Computed values

* Pd2GeO6 (space group C2/m): MS-PBEl hole mass (harmonic mean over directions) 2.383 m_e
* AgC2N3 (space group Pnma): DFT (PBEsol) (remark: doubtful) hole mass (harmonic mean over directions) 1.204 m_e